Computed values

[DFT-r2SCAN] Ge9Si7 [Cm]: lattice constant a = 13.04 Å, lattice constant b = 3.938 Å, lattice constant c = 13.62 Å
[DFT-PBEsol] In4GaB2As7 [Imm2], V_B^{0}, 28-atom cell, μi = μi(pure element): formation energy = 0.02 eV